Calculated properties

crystal  system  method  remark  energy relative to AbA Bc stacking [meV per unit cell]  spacing of the atomic planes bounding the van der Waals gap [angstrom]  electrostatic potential difference (vacuum above minus vacuum below) [mV]
parallel bilayer of boron phosphide on WS2 midway between AbA Bc and AbA Ca stacking  stacking order: bottom → top, anions: uppercase, in-plane lattices: strained to match  r²SCAN+rVV10  not checked against measurements  24.42  3.548  122.4